Calculated properties

| formula | space group | theory | energy spacing of the two uppermost valence bands [eV] |
|---|---|---|---|
| Na2PbRh2O6 | C2/m | r²SCAN | 0.00 |
| gallium tin fluoride (GaSnF5) | Immm, no. 71 | r²SCAN | 2.55 |